Computed values

compound & system & method & remark & BH [GPa] & Hill-averaged shear modulus [GPa] \\
\hline
Tb-doped tetragonal (P42/nmc) HfO2 with Tb on 6.25% of cation sites and compensating vacancies on 1.56% of O sites & fully relaxed, single Hf30Tb2O63 SQS & r2SCAN+rVV10 & not checked against measurements & 201 & 57 \\
Ga/F co-substituted polar orthorhombic Hf0.5Zr0.5O2, Ga at 3.12% of the cation sublattice and F at 1.56% of the anion sublattice & fully relaxed, single Zr16Hf15GaO63F SQS & r2SCAN+rVV10 & not checked against measurements & 212 & 110 \\
tetragonal HfO2 in P42/nmc with La at 3.12% and Y at 3.12% of the cation sites and O vacancies at 1.56% of the O sites for charge neutrality & fully relaxed, single Hf30LaYO63 SQS & r2SCAN+rVV10 & not checked against measurements; the tetragonal cell is distorted, and is tetragonal only on average & 174 & 49 \\
Y/Cl co-substituted polar orthorhombic Hf0.5Zr0.5O2, Y at 6.25% of the cation sublattice and Cl at 3.12% of the anion sublattice & fully relaxed, single Hf15Zr15Y2O62Cl2 SQS & r2SCAN+rVV10 & not checked against measurements & 201 & 106 \\